[mBJ] ordered Sn0.5Ge0.5Se0.5Te0.5 (space group R3m): mean electron effective mass = 0.26 electron masses
[TASK] Cd3LiRbO4 (space group Cm): mean electron effective mass = 0.33 electron masses
[r2SCAN+D3(BJ)] Rb2P3N3 (space group Fmmm): mean electron effective mass = 0.22 electron masses
[SCAN] ordered Hf0.75Ti0.25Se2 (space group P1): mean electron effective mass = 1.01 electron masses
[WC] ZnMgGeSe4 (space group I-4): mean electron effective mass = 0.21 electron masses
[revTPSS] ordered In0.2Al0.8As0.2P0.2Sb0.6 (space group Cm): mean electron effective mass = 0.32 electron masses
[rMS-RPBEl] Pb3CaF8 (space group Pm-3m): mean electron effective mass = 2.09 electron masses
[PBEsol] ordered KMgAs0.5P0.5 (space group P4mm), (1,1) superlattice: mean electron effective mass = 0.17 electron masses
[PBEsol] CsGeH3 (space group R3m) (remark: doubtful): mean electron effective mass = 0.92 electron masses
[AK13] ordered BeCdSe1.5S0.5 (space group Cm): mean electron effective mass = 0.31 electron masses
[mTASK] WMoAgCs3O8 (space group P3m1) (remark: doubtful): mean electron effective mass = 5.74 electron masses
[MS0] CaSc2O4 (space group Fd-3m): mean electron effective mass = 0.90 electron masses
[PBEsol] Ba3SiSe4O (space group R3m): mean electron effective mass = 0.67 electron masses
[WC] KGeP (space group P3m1) (remark: doubtful): mean electron effective mass = 0.13 electron masses
[r2SCAN] Hf3Ba4O10 (space group I4/mmm): mean electron effective mass = 0.52 electron masses
[MVS] ordered Sc0.25In0.5Al0.25N (space group Amm2): mean electron effective mass = 0.23 electron masses